DFT results

PET-OMat-S (machine-learned potential) predicts that Co5Ni7 (C2/m) has a bulk modulus of 184 GPa.

r2SCAN predicts that Y₂Co₄SiGe (Amm2) (magnetic moments reversed on every other (010) plane) has a density of states within about 0.4 eV of the Fermi level of 0.573 states/eV per atom, a largest spin moment on one atom of 1.285 μB and an energy relative to the ferromagnetic start of 3.43 meV per Co atom.